Compound	Symmetry	Case	Method	Remark	Result
the gas-phase reaction W(NtBu)2(OiPr)2 → W(NtBu)2(OH)(OiPr) + propene	-	-	ωB97M(2)//PBE0-D3(BJ)	not checked against measurements	activation enthalpy at 298 K (one step) 246.6 kJ/mol
orthorhombic HfO₂ (hafnium oxide)	Pca2₁	Hᵢ, charge +1, C1 symmetry, local vibrational mode: the 3rd highest of 3, a bend or wag of H across its bond to O	r²SCAN	may lie within the host's longitudinal optical band	harmonic wavenumber 821 cm-1; harmonic wavenumber (¹⁸O in place of ¹⁶O at an O 0.97 Å from the defect's H) 819 cm-1
Zn + Br system (two neutral atoms in free space)	-	lowest potential curve found, separated-atom asymptote set to zero	scalar-relativistic PBE0	not checked against measurements	interaction energy (2 Å apart) -1.269 eV; interaction energy (2.2 Å apart) -1.851 eV
the reaction Mo(N(CH3)2)3N* + H* → Mo(N(CH3)2)2N* + HN(CH3)2* on Mo/N-terminated β-Mo2N(001)	-	-	r²SCAN+rVV10//rev-vdW-DF2	the same calculation in rev-vdW-DF2 missed its lab check	activation barrier from the separately adsorbed reactants 1.57 eV
aqueous-phase deprotonation reaction C₂H₉N₂⁺ → C₂H₈N₂ + H⁺	-	ligand, in any protonation state: ethylenediamine	ωB97M-V/SMD//B3LYP-D4 with 12 explicit outer waters	the method's mean absolute error on like measurements is 1.1 log units; a structure keeps a stray imaginary mode	pKa at 25 °C 10.3; standard Gibbs energy of reaction at 25 °C 58.6 kJ/mol
heavily doped SiGe (F-43m) with 3.12% substitution of Si by In ([In] = 7.3×10²⁰ cm⁻³)	-	neutral dopants arranged periodically in an ordered alloy, fixed undoped r2SCAN cell, without spin-orbit interaction	r²SCAN	the same calculation in HSE06 missed its lab check	calculated change in the band gap on doping (between the host-like band edges) -0.113 eV
amorphous In-Zn-O with In:Zn = 1:1	-	O atom (neighbours Zn at 1.87 Å (which has 4 O), Zn at 2.00 Å (4 O), In at 2.23 Å (5 O), In at 2.40 Å (6 O)), defect-free, melt-quenched sample 1, broadened by 1 eV, energy scale aligned to the experimental peak of ZnO	LAK with a full core hole on r²SCAN geometries	such values missed their lab check; a learned potential made the glass	onset of the O K-edge absorption (where the cross-section reaches 0.25 Mb) 531.71 eV; centroid of the O K-edge absorption (over 528 to 548 eV) 538.49 eV; peak energy of the O K-edge absorption (1st of 5 peaks) 533.1 eV; peak energy of the O K-edge absorption (2nd of 5 peaks) 534.5 eV; peak energy of the O K-edge absorption (3rd of 5 peaks) 536.9 eV; peak energy of the O K-edge absorption (4th of 5 peaks) 541.0 eV
the gas-phase dissociative electron attachment e⁻ + Fe(chd)(CO)2 → Fe(chd)(CO)⁻ + CO	-	chd: 1,3-cyclohexadiene	B2GP-PLYP-D3(BJ)//ωB97X-D3(BJ)	not checked against measurements; the double hybrid and the other functionals disagree; a ground state's spin is unsure; spin-contaminated	thermochemical threshold energy at 0 K 1.64 eV
H₂F₃⁻-induced splitting of Si(OH)₃-OSiH₃ (SiO₂ model cluster) at its Si–O bond under aqueous conditions	-	3 extra explicit H2O, [etchant] = 1 M, associative pathway	ωB97M-V/SMD//B3LYP-D4	this method missed its lab check	Gibbs energy of the reactant complex relative to the separated reactants (25 °C) 11.3 kJ/mol; Gibbs energy of the first transition state relative to the separated reactants (Si-F forms and H transfer, 25 °C) 45.7 kJ/mol; Gibbs energy of the first intermediate relative to the separated reactants (adduct, 25 °C) 23.3 kJ/mol; Gibbs energy of the second transition state relative to the separated reactants (H transfer, 25 °C) 33.2 kJ/mol; Gibbs energy of the second intermediate relative to the separated reactants (adduct, 25 °C) 28.8 kJ/mol; Gibbs energy of the third transition state relative to the separated reactants (H transfer, 25 °C) 38.1 kJ/mol
amorphous In-Ga-O with In:Ga = 1:2	-	In atom (with a share of the trapped electrons; neighbours O at 2.08, 2.15, 2.16, 2.23 and 2.30 Å; nearest metal In at 2.72 Å; 5.31 Å from the defect) at interstitial H (charge -1; as a hydroxyl; nearest metals Ga at 2.4 Å, In at 2.5 Å, In at 2.8 Å, Ga at 2.9 Å and Ga at 3.0 Å)	LAK ΔSCF on r²SCAN geometries	not checked against measurements; a learned potential made the glass; it may ionize in a larger cell; metals trap two of the electrons, and in HSE06 such forms are almost never as stable as charge +1; without the cell's charged background, about 0.2 eV higher per unit of positive charge	core-level In 3d binding-energy shift (relative to its element's mean in the defect-free film) -0.99 eV
the reaction WO2(CH3)Cl* + H* → WO2Cl* + CH4* on W(110)	-	-	harmonic transition-state theory on rev-vdW-DF2	this method missed its lab check on barriers; the saddle is only one stage's, and another may be higher; DFT didn't follow the whole path	log10 of the forward rate constant in s⁻¹ (200 °C, per site at unit coverages) -1.4; log10 of the forward rate constant in s⁻¹ (300 °C, per site at unit coverages) 1.1; log10 of the forward rate constant in s⁻¹ (400 °C, per site at unit coverages) 2.9; log10 of the backward rate constant in s⁻¹ (300 °C, per site at unit coverages) 1.9
bare W(110) versus amorphous Si3N4 with 4.3 NH2 and 4.3 NH per nm²	-	initial uptake of tetrakis(ethylmethylamido)hafnium after the inhibitor acetic acid (100 Pa; a layer with a one-molecule gap in each cell wherever it stays), precursor at 10 Pa	transition-state theory on r²SCAN+rVV10 (no better than guessing on published processes)	this method missed its lab check on sticking probabilities; first steps on ideal surfaces, not a film's selectivity; one patch of a glass that a learned potential made; the slab has a lower form; this approach missed its lab check on selectivity; uptake on Si3N4 may be too low; uptake on W(110) is rough	log10 of the uptake rate on W(110) over that on Si3N4 (150 °C) -14.1; log10 of the uptake rate on W(110) over that on Si3N4 (250 °C) -11.8; log10 of the uptake rate on W(110) over that on Si3N4 (350 °C) -10.2
N₂* → 2 N* on F-precovered Rh(111) (11.9 F/nm²)	-	surface cell area 1.01 nm²	RPBE//rev-vdW-DF2	the layer rearranges into a higher form than its reference, and a lower one may exist	reverse activation barrier from the separately adsorbed products 3.62 eV; energy of the transition state relative to the gas-phase reactant 5.39 eV; energy of the transition state less that on the clean surface, both relative to the gas 3.01 eV
amorphous hydrogenated carbon (a-C:H) containing 36 at.% hydrogen (C₉₆H₅₄ model)	-	one H2 molecule, bottleneck of one simulation box, all-C ring of size 26, nearest atom of the unperturbed glass 1.43 Å from the center, minimum guest–host separation r(H···H) = 1.68 Å	r²SCAN+rVV10	this method missed its lab check on average over such films; the glass is a bond-switching model	barrier to permeation (highest point of the easiest path through the glass, relative to the free gas) 0.77 eV; barrier to diffusion (highest point of the easiest path through the glass, relative to the lowest site) 0.90 eV; zero-point correction to the barrier to permeation 0.14 eV
a 4-atom Au cluster on Ru(0001), with a full layer of H in fcc hollows	-	lowest form found, unreacted with the surface	r²SCAN+rVV10	this method missed its lab check	energy per atom relative to the bulk metal 0.92 eV; binding energy per atom against free atoms (positive if bound) 2.90 eV
the reaction Ru(acac)2(CO)2* → Ru(CH3C(O)CC(CH3)O)(acac)(CO)2* + H* on Ru/Si-terminated CsCl-type RuSi(110)	-	acac: acetylacetonate	harmonic transition-state theory on RPBE//rev-vdW-DF2	the reactant is unbound in this method, so this means little	log10 of the forward rate constant in s⁻¹ (200 °C) -5.8; log10 of the forward rate constant in s⁻¹ (300 °C) -2.8; log10 of the forward rate constant in s⁻¹ (400 °C) -0.6
gaseous BCl3(OMe2)	-	-	PBE0-D3(BJ)	-	shortest B-Cl distance (centre to ligand) 1.814 Å; longest B-Cl distance (centre to ligand) 1.827 Å; B-O distance (centre to ligand) 1.615 Å; intrinsic atomic orbital charge on the central B 0.17 e; Bader charge on the central B 2.08 e
Sn + Sb system (two neutral atoms in free space)	-	lowest unrestricted SCF solution located	scalar-relativistic r²SCAN	-	expectation value of S² (1.4 Å apart) 0.76; expectation value of S² (1.5 Å apart) 0.76; expectation value of S² (1.6 Å apart) 0.76; expectation value of S² (1.8 Å apart) 0.76; expectation value of S² (2 Å apart) 0.76; expectation value of S² (2.2 Å apart) 0.76
[CoF(OH)(H₂O)₄]⁺(aq)	-	octahedral structure, 2S + 1 = 1	B3LYP-D4/C-PCM with 12 explicit outer waters	-	mean bond length from Co to F 1.868 Å; mean bond length from Co to hydroxide 1.881 Å; mean bond length from Co to water 1.935 Å; number of hydrogen bonds donated to the outer waters 8; number of hydrogen bonds accepted from the outer waters 4
polar o-Hf₀.₅Zr₀.₅O₂ (Pca2_1) with a cation sublattice that is 12.5% Nb and 3.12% vacant, the vacancies compensating the Nb	-	zero stress, one Zr₁₄Hf₁₃Nb₄O₆₄ special quasirandom structure (SQS)	r²SCAN	not checked against measurements	Hill bulk modulus 170 GPa; Hill shear modulus 98 GPa
otherwise H-covered 4H-SiC(0001)	-	reaction SiH3* + H* → SiH2* + H2(g) (elimination from an adsorbed fragment; the group's H leaves with the other site's H, and its Si atom bonds to that site) at two neighbouring top atoms (Si-SiH3 and Si-H), 0.98 nm² cell	HSE06-D3(BJ)//r²SCAN+rVV10	not checked against measurements	activation barrier 3.02 eV; reverse barrier (from the adsorbed products) 1.54 eV
gaseous Pd(OAc)2	-	name: bis(acetato)palladium	binary-encounter-Bethe (BEB) theory on Hartree-Fock orbitals with an ωB97M-V threshold	not checked against measurements; Hartree-Fock's electronic state may differ from DFT's	electron-impact ionization rate coefficient (Maxwellian electrons, kT = 2 eV) 2.4e-16 m³/s; electron-impact ionization rate coefficient (Maxwellian electrons, kT = 3 eV) 2.2e-15 m³/s; electron-impact ionization rate coefficient (Maxwellian electrons, kT = 5 eV) 1.6e-14 m³/s; electron-impact ionization rate coefficient (Maxwellian electrons, kT = 10 eV) 1e-13 m³/s
perovskite SrTiO₃ with 2 substitutional Al_Ti and 1 V_O in 8 formula units	-	lowest arrangement found, stress-free, space group Amm2, pseudocubic axes a ≤ b ≤ c	r²SCAN+rVV10	not checked against measurements; its symmetry isn't settled; omits the quantum motion that keeps real SrTiO3 non-polar; includes local shifts around the defects	mean polar displacement of Ti along a 0.000 Å; mean polar displacement of Ti along b 0.000 Å; mean polar displacement of Ti along c 0.000 Å; ionic polarization from formal charges 0.1 μC/cm²
EtCpH adsorbed on Ni-terminated δ-Ni2Si(100) (axes b < a < c)	-	EtCpH: 1-ethylcyclopentadiene	rev-vdW-DF2	-	shortest bond from adsorbate C to surface Ni 2.08 Å; longest C-C bond length within the adsorbate 1.53 Å
wurtzite AlN	P63mc	Ge on Al's site next to O on N's site, in its lowest form at each charge	r²SCAN	not checked against measurements	lowest principal value of the elastic dipole (positive if it expands the crystal) (charge 0) 3.4 eV; middle principal value of the elastic dipole (positive if it expands the crystal) (charge 0) 3.4 eV; highest principal value of the elastic dipole (positive if it expands the crystal) (charge 0) 16.1 eV
C₂H₂/RhAl(110) with mixed Al/Rh termination	-	-	optB88-vdW//rev-vdW-DF2	the same calculation in rev-vdW-DF2 missed its lab check on binding energies	harmonic free energy of adsorption at 10 Pa (200 °C) -0.99 eV; harmonic free energy of adsorption at 10 Pa (300 °C) -0.73 eV; harmonic free energy of adsorption at 10 Pa (400 °C) -0.47 eV
β-Si3N4(0001) with 6.0 NH2 and 6.0 NH per nm²	-	band of the N-N stretch of NH2 bonded to N (mixed with the skeletal bend at Mo bonded to four F and two N; one mode per cell) at the reacting site after the step N-MoF5* + N2H4 → N-MoF4(NHNH2)* + HF (earlier: MoF6 binds at N-H and loses F as HF; one surface proton had also moved), 1.5 nm² cell	GGA-PBEsol	such values missed their lab check in r2SCAN+rVV10; the product may have lower forms	harmonic wavenumber 1215 cm-1
the reaction HCOOH* → CHOH* + O* on Mo(110)	-	-	harmonic transition-state theory on rev-vdW-DF2	this method missed its lab check on barriers	log10 of the forward rate constant in s⁻¹ (200 °C) 9.3; log10 of the forward rate constant in s⁻¹ (300 °C) 10.0; log10 of the forward rate constant in s⁻¹ (400 °C) 10.4; log10 of the backward rate constant in s⁻¹ (300 °C, per site at unit coverages) -0.9; log10 of the reaction probability per collision from the gas (300 °C) 0.0
the gas-phase dissociative electron attachment e⁻ + EtCpH → C5H5⁻ (SMILES [C]1=CC=CC1) + C2H5	-	parent molecule: 1-ethylcyclopentadiene	ωB97M-V//ωB97X-D3(BJ)	not checked against measurements	thermochemical threshold energy at 0 K 3.29 eV
In-Ga-Zn oxide (amorphous, 4:1:1 metal atomic ratio)	-	O atom (bonded to 4 In at 2.13 to 2.27 Å), undefected host, quenched structure no. 1	LAK on r²SCAN geometries	such values missed their lab check; a learned potential made the glass	quadrupole coupling C_Q of ¹⁷O -1.93 MHz
the reaction Al(N(CH3)2)(CH3)2* → Al(CH3)2* + N(CH3)2* on Al-terminated γ-TiAl(110)	-	-	harmonic transition-state theory on r²SCAN+rVV10//rev-vdW-DF2	the same calculation in rev-vdW-DF2 missed its lab check on barriers; the slab's lower magnetic state isn't used; further bonds break past the saddle	log10 of the forward rate constant in s⁻¹ (200 °C) 5.6; log10 of the forward rate constant in s⁻¹ (300 °C) 7.0; log10 of the forward rate constant in s⁻¹ (400 °C) 8.0; log10 of the backward rate constant in s⁻¹ (300 °C, per site at unit coverages) 9.6; log10 of the reaction probability per collision from the gas (300 °C) 0.0
Ce-doped antipolar orthorhombic Pbca Hf₀.₅Zr₀.₅O₂ with 9.38% of the cation sites occupied by Ce	-	zero stress, one Zr₁₅Hf₁₄Ce₃O₆₄ special quasirandom structure (SQS)	HSE06 on r²SCAN+rVV10 geometries	not checked against measurements	energy relative to the polar Pca21 phase -4.4 meV per formula unit